First-principles data

Within DFT-r2SCAN, La2SnSi3Sb2 [Fmmm] is found to have a calculated bandgap of 0.00 eV. Mg2AgAlSe4 [I-42m] (+2.4% (001) biaxial strain) was studied in DFT-r2SCAN (remark: without LO-TO splitting), where its highest Γ-point phonon frequency equals 352 cm⁻¹. BaSr2TiSn2O9 [P3m1] was studied in MACE-MPA-0 (machine-learned potential), where its volume equals 13.5 Å^3/atom. InAsO4 [Cmmm] was studied in DFT-PBEsol (remark: without LO-TO splitting), where its highest Γ-point phonon frequency equals 766 cm⁻¹.